DFT results

Within PBE, GeSi5 [I-4m2] is found to have a lowest Γ-point phonon frequency excluding acoustic modes (imaginary reported as negative) of 111.7 1/cm.